Simulation summary

We ran DFT (LDA) on a (0001) slab of hafnium digermanide (HfGe2) (P6222) (21.0 Å thick film) and found that its density of states within about 0.2 eV of the Fermi energy is 0.460 states/eV per atom.
We ran HISS+SOC on a (100) slab of CaGa2SiN4 (I-42m) (7.4 Å thick film) (remark: doubtful: it includes the strain energy of another functional's geometry) and found that its surface energy is 2.63 J m⁻².
When Po-site As in rock-salt strontium polonide (substituted fraction x = 1/16) is calculated with DFT (LDA) (remark: doubtful), the net spin magnetic moment per cell is 0.247 Bohr magnetons and the max. atomic spin moment m_s is 0.062 Bohr magnetons.
When Ge-site Al in BaB2GeO6 (R-3) (substituted fraction x = 1/7) is calculated with DFT-HSE06 (remark: doubtful: it includes the strain energy of another functional's geometry), the substitution energy is -1.00 eV.
We ran DFT-HSE06 on Zr5RuFe4 (P4/mmm) and found that its density of states within about 0.2 eV of the Fermi energy is 0.524 states/eV per atom, its spin polarisation in the vicinity of the Fermi level is -23.37 % and its max. atomic spin moment m_s is 2.433 Bohr magnetons.
When vanadium-site Si in α-copper(II) orthovanadate (P-1) (substituted fraction x = 1/4) is calculated with DFT-r2SCAN (remark: doubtful: two programs disagree under PBEsol), the net spin magnetic moment per cell is 5 Bohr magnetons.
We ran DFT-PBEsol on AgCuIn4 (P4/mmm) and found that its density of states within about 0.4 eV of the Fermi energy is 0.352 states/eV per atom.
We ran DFT-r2SCAN on a neutral Mg self-interstitial in Mg2ZnGa9 (P4/mmm) (24-atom host supercell, chemical potentials taken from the elemental phases) (remark: doubtful) and found that its ΔE_f is -0.25 eV.